DFT results

1. substrate-free Hf$_{0.5}$Zr$_{0.5}$O$_2$ film 6 cation layers thick, cut parallel to the ($\bar{1}$11) plane of the monoclinic P21/c crystal, Hf and Zr in alternate planes, bare, doped with 1 Si for Hf per 44 Å² cell, dopants in the second cation layer: PBEsol on r²SCAN+rVV10 geometries (remark: not checked against measurements) solution energy with α-cristobalite consumed and monoclinic HfO$_2$ released 1.985 eV per Si, ΔE$_{vac}$(doped) − ΔE$_{vac}$(undoped) with ΔE$_{vac}$ taken as dopant-side face minus far face -0.35 eV
2. Pca2_1 HfO$_2$ (100) slab in vacuum (6 cation layers), polar axis c, 1×2 cell, bare, doped with 1 Si for Hf per 51 Å² cell, dopants in the middle layers: PBEsol on r²SCAN+rVV10 geometries (remark: not checked against measurements; includes the doped film's leaving its phase) solution energy with α-cristobalite consumed and monoclinic HfO$_2$ released 0.387 eV per Si, abs. change in face-to-face E$_{vac}$ offset (doped vs. undoped) 0.08 eV